Simulation summary

crystal; space group; system; functional; remark; E_form [eV per atom]
orthorhombic ordered Mg₀.₂₅Cd₀.₂₅Zn₀.₅S₀.₇₅Te₀.₂₅; Pmm2; SL with (m, n) = (1, 1); PET-MAD-S 1.6+D3(BJ) (machine-learned potential); -; -1.02
trigonal ordered HfSTe₀.₅Se₀.₅; P3m1; SL with (m, n) = (4, 4); PBE+D3(BJ); -; -1.38
hexagonal Ni₇Sn₄; P6̄m2; -; optB88-vdW; doubtful: it includes the strain energy of another functional's geometry; -0.17
Heusler Co2MnTi; Fm-3m; -; PET-OMat-S (machine-learned potential); -; -0.30